DFT results

WS2, recoiling W atom, 2H polytype, bonded to 6 S, 150-atom cell at 0 K, at r2SCAN+rVV10's lattice, kicked along [0.69 0.31 -1 -0.51], 31° from pointing at a bonded neighbour, on a line that passes 1.2 Å from the S atom 2.1 Å ahead, one trajectory after a recoil of 17.2 eV; r2SCAN (remark: not checked against measurements); E_stored (relaxed defect configuration): 9.53 eV